Computed values

A neutral arsenic monovacancy (VAs) in As1 Na1 Te2 Zr2 [R3̄m, No. 166] (24-site supercell) was studied in GGA-PBEsol, where its DOS within ~0.4 eV of E_F equals 0.425 states/eV per atom.
Within HSE06, MgS [Pmmn] is found to have a calculated maximum bandgap in the neighbourhood of the Fermi energy of 4.460 eV and a calculated energy gap between occupied and unoccupied states of 4.460 eV.
Rh4 Ta1 [I4/mmm, No. 139] was studied in GGA-PBEsol, where its mean atomic volume equals 14.3 Å^3/atom.
Within HSE06, SrCoO6At [P312] is found to have an a-axis length of 5.122 Å, a c-axis length of 5.480 Å, a ρ of 6.036 g cm⁻³, a mean NN distance of 1.982 Å and a minimum distance between any two atoms of 1.903 Å.
Within optPBE-vdW, a cadmium substitutional on indium (CdIn) (site 2 of 2) in In5 Ti2 [P4/mbm, No. 127] (on 1 of 20 sublattice sites) is found to have a DOS within ~0.4 eV of E_F of 0.742 states/eV per atom.
Ag3 Cr1 Se4 [P4̄3m, No. 215] was studied in GGA-PBEsol, where its DOS within ~0.4 eV of E_F equals 0.468 states/eV per atom, its spin polarization near E_F equals 55.30 % and its largest local spin magnetic moment μ_spin equals 1.477 Bohr magnetons.
An indium substitutional on tin (InSn) in Al1 La9 Sn2 [P4/mmm, No. 123] (on 1 of 4 sublattice sites) was studied in r²SCAN+D3(BJ)-ATM, where its DOS within ~0.4 eV of E_F equals 1.129 states/eV per atom.
Within r²SCAN, Mg1 Nb1 Ti2(110) [P4/mmm, No. 123] (d_slab = 11.7 Å) is found to have a surface energy γ of 1.79 J m⁻².
Mo2 N4 Ti1 V1(112̄0) [P3m1, No. 156] (d_slab = 7.0 Å) was studied in EV93, where its calculated band gap equals 0.00 eV.
Within LDA, an arsenic substitutional on selenium (AsSe) (site 2 of 5) in S3 Se5 Sn2 Zr2 [P3m1, No. 156] (on 1 of 20 sublattice sites) (remark: doubtful) is found to have a total magnetization of the cell of 0.199 Bohr magnetons and a largest local spin magnetic moment μ_spin of 0.046 Bohr magnetons.
Ag1 Sc1 Zn2(110) [F4̄3m, No. 216] (d_slab = 11.3 Å) was studied in r²SCAN (remark: doubtful), where its DOS within ~0.2 eV of E_F equals 0.504 states/eV per atom.
Within HSE06, Li2 Mg1 O4 Ti1(100) [I4̄m2, No. 119] (d_slab = 4.0 Å) is found to have a calculated minimum direct band gap of 5.525 eV.
A neutral gallium-on-iridium antisite (GaIr) in Ba1 Ga6 Ir1 [P4/mmm, No. 123] (32-site supercell) was studied in r²SCAN+SOC, where its DOS within ~0.4 eV of E_F equals 0.323 states/eV per atom.
Within GGA-PBEsol, Fe1 Ge1 Ta1 [P6₃mc, No. 186] is found to have a B_0 of 199 GPa.
Within GGA-PBEsol, a neutral tungsten monovacancy (VW) in N3 Ti2 W2 [I4/mmm, No. 139] (35-site supercell) is found to have a DOS within ~0.4 eV of E_F of 0.398 states/eV per atom.
Nd1 O2 Rb1 [R3̄m, No. 166] was studied in MS-B86bl, where its net magnetic moment μ equals 0.75 μ_B/atom.
As1 Cu1 O1 Sr2 [P2₁/m, No. 11] was studied in r²SCAN, where its B_0 equals 63 GPa.
A neutral vanadium monovacancy (v(V)) (site 2 of 2) in C5 Ta2 V2 W1 [R3m, No. 160] (40-atom simulation cell, with respect to the elemental phases) was studied in r²SCAN+rVV10 (remark: doubtful: the cells may differ in a second way, such as a distortion that only some of them made, so their differences needn't come from the stated change), where its formation enthalpy equals 4.44 eV.
Within vdW-DF2, Ga1 Ni1 Zr1(101̄0) [P6̄2m, No. 189] (d_slab = 11.8 Å) (remark: doubtful: it includes the strain energy of another functional's geometry) is found to have a surface energy γ of 1.61 J m⁻².
potassium hexabromoiridate(001) [C2/m, No. 12] (d_slab = 17.8 Å) was studied in HSE06 (remark: doubtful), where its electron affinity (EA) equals 5.69 eV.
The (10-10) surface of WTi2O6 [P-31m] (17.2 Å film) was studied in r²SCAN, where its surface energy γ equals 1.49 J m⁻².
Within r²SCAN+D3(BJ), a neutral magnesium monovacancy (VMg) in Al4 Li3 Mg1 [P4̄m2, No. 115] (32-site supercell) (remark: doubtful) is found to have a DOS within ~0.4 eV of E_F of 0.230 states/eV per atom.
Within r²SCAN+rVV10, a neutral S vacancy (site 4 of 4) in SnPt2S4Se2 [P3m1] (36-atom cell, from the pure elements) (remark: doubtful: it includes the strain energy of another functional's geometry) is found to have a formation enthalpy of 2.37 eV.
stannite-type Cu₂HgGeS₄ was studied in r²SCAN, where its a-axis length equals 5.511 Å and its c-axis length equals 10.48 Å. When it is measured, a = 5.487, c = 10.543 Å (stannite, 300 K).
Ga2 In3 N6 Sc1 [Pmm2, No. 25] was studied in r²SCAN, where its hole eff. mass (directional harmonic avg.) equals 0.344 mₑ and its mixing enthalpy with respect to Pmm2 Ga₅ScN₆ and Pmm2 In₅ScN₆ equals 24.20 meV/atom.
Within SevenNet-l3i5 (machine-learned potential), Ge2 Pd7 Sc1(100) [I4/mmm, No. 139] (d_slab = 8.0 Å) is found to have a surface energy γ of 1.16 J m⁻².
Ag2 Au1 Sn1(100) [I4̄m2, No. 119] (d_slab = 4.3 Å) was studied in r²SCAN+rVV10, where its calculated band gap equals 0.00 eV.
A neutral silicon monovacancy (VSi) in Pd2 Si1 Y1 [P6₃/mmc, No. 194] (32-atom simulation cell, with respect to the elemental phases) was studied in r²SCAN, where its formation enthalpy equals 2.39 eV.
Ag1 Al1 Au2(110) [P4/mmm, No. 123] (d_slab = 8.7 Å) was studied in LDA (VWN) (remark: doubtful: it includes the strain energy of another functional's geometry), where its surface energy γ equals 1.20 J m⁻².
Within SCAN+rVV10, the (010) surface of TiIr2 [Cmmm] (11.8 Å film) (remark: doubtful: it includes the strain energy of another functional's geometry) is found to have a surface energy γ of 3.59 J m⁻².
Within r²SCAN+D3(BJ)-ATM, a vanadium substitutional on titanium in 1T-titanium disulphide [P3̄m1, No. 164] (on 1 of 9 sublattice sites) is found to have a total magnetization of the cell of 1.002 Bohr magnetons and a largest local spin magnetic moment μ_spin of 0.983 Bohr magnetons.
The (100) surface of MgGa2Al2 [I4/mmm] (6.2 Å film) was studied in rMS-RPBEl (remark: doubtful: it includes the strain energy of another functional's geometry), where its surface energy γ equals 0.80 J m⁻².